tetragonal AgGe2Zr (P4/nmm, tetragonal), at the lattice parameters of ZrCuGe2 by r²SCAN (remark: doubtful) → N(E) within ~0.2 eV of EF 0.383 states/eV per atom
Ca2VO4 (Pbam), spins ferromagnetic by BLYP → direction-averaged hole mass mh (harmonic mean) 3.006 m_0, max. atomic spin moment ms 0.987 μB
cubic lead titanium oxide (Pm-3m, cubic) by TPSS → calculated direct band gap 1.645 eV
tetragonal BiO4Y (I4_1/amd, tetragonal) by mBJ → calculated direct band gap 2.433 eV